## NbS3-I in P-1, Br on S's site, site 2i at 0.04 0.13 0.84
r²SCAN+rVV10 with HSE06 band edges results
E(+/−) - E_VBM: 0.59 eV
E_CBM - E(+/−): 0.50 eV

## tetragonal sodium tetrahydroborate in P42/nmc, interstitial hydrogen
hybrid DFT (HSE06) results
E(+/−) - E_VBM: 4.25 eV
E_CBM - E(+/−): 3.37 eV

## YIn3S6 in P21/m, F on S's site, site 2e at 0.96 0.25 0.1
hybrid DFT (HSE06) results
remark: further charges may be stable
E(+/0) - E_VBM: 1.98 eV
E_CBM - E(+/0): 0.00 eV

## SrZn2As2 in P-3m1, Zn on Sr's site
r²SCAN with HSE06 band edges results
remark: further charges may be stable
E(0/2−) - E_VBM: 1.00 eV
E_CBM - E(0/2−): 0.14 eV

## cubic hafnium tungstate, substitutional nitrogen impurity at the oxygen site, 12b (0.04, 0.81, 0.82)
r²SCAN with HSE06 band edges results
E(3+/2+) - E_VBM: 1.98 eV
E_CBM - E(3+/2+): 3.46 eV
E(0/−) - E_VBM: 2.13 eV
E_CBM - E(0/−): 3.31 eV

## W3Te2Se4 in P-6m2, substitutional fluorine impurity at the tellurium site
DD-RSH-CAM results
E(+/0) - E_VBM: 1.08 eV
E_CBM - E(+/0): 0.05 eV

## ordered SrSe0.2S0.8 in C2/m, substitutional nitrogen impurity at the selenium site
r²SCAN+rVV10 with HSE06 band edges results
E(+/0) - E_VBM: 0.61 eV
E_CBM - E(+/0): 2.68 eV
E(0/−) - E_VBM: 1.68 eV
E_CBM - E(0/−): 1.61 eV

## 4H-silicon carbide, interstitial arsenic atom
r²SCAN with HSE06 band edges results
remark: further charges may be stable
E(+/0) - E_VBM: 1.90 eV
E_CBM - E(+/0): 1.25 eV

## orthorhombic magnesium germanium nitride, germanium on the magnesium site
hybrid DFT (HSE06) results
remark: further charges may be stable
E(2+/0) - E_VBM: 3.18 eV
E_CBM - E(2+/0): 0.97 eV

## Y2BaTe4 in Pnma, tellurium vacancy, 4c site (0.37, 0.25, 0.53)
r²SCAN+rVV10 with HSE06 band edges results
remark: further charges may be stable
E(2+/+) - E_VBM: 1.30 eV
E_CBM - E(2+/+): 0.11 eV
E(+/0) - E_VBM: 1.38 eV
E_CBM - E(+/0): 0.03 eV

## LSO (lutetium oxyorthosilicate), substitutional phosphorus impurity at the silicon site
r²SCAN with HSE06 band edges results
remark: further charges may be stable
E(+/−) - E_VBM: 5.25 eV
E_CBM - E(+/−): 1.00 eV

## Sr7GeN6 in Pbcn, nitrogen vacancy, 8d site (0.04, 0.4, 0.36)
DD-RSH-CAM results
remark: further charges may be stable
E(3+/2+) - E_VBM: 0.81 eV
E_CBM - E(3+/2+): 1.70 eV
E(2+/+) - E_VBM: 1.20 eV
E_CBM - E(2+/+): 1.31 eV
E(+/0) - E_VBM: 2.50 eV
E_CBM - E(+/0): 0.01 eV

## ordered In1.5Ga0.5O3 in R-3, gallium on the indium site
DD-RSH-CAM results
E(2+/0) - E_VBM: 1.70 eV
E_CBM - E(2+/0): 2.40 eV

## SnSrS3 in Pnma, tin vacancy
hybrid DFT (HSE06) results
E(3+/2+) - E_VBM: 0.03 eV
E_CBM - E(3+/2+): 1.58 eV
E(2+/0) - E_VBM: 0.94 eV
E_CBM - E(2+/0): 0.67 eV
E(0/2−) - E_VBM: 1.34 eV
E_CBM - E(0/2−): 0.27 eV

## Ca8SrAs6 in R-3, arsenic vacancy
r²SCAN+rVV10 with HSE06 band edges results
remark: further charges may be stable
E(2+/+) - E_VBM: 0.65 eV
E_CBM - E(2+/+): 1.39 eV

## Mg3ZnS4 in P-43m, Al on Zn's site
hybrid DFT (HSE06) results
E(+/0) - E_VBM: 4.02 eV
E_CBM - E(+/0): 0.08 eV
E(0/−) - E_VBM: 4.07 eV
E_CBM - E(0/−): 0.03 eV